With LDA, we obtain for ordered Hg0.25Zn0.5Cd0.25S0.25Se0.75 in No. 8 (remark: doubtful: it includes the strain energy of another functional's geometry) an energy of mixing from HgZn3SSe3 and HgCd3SSe3 in the Cm structure of 6.523 meV/atom.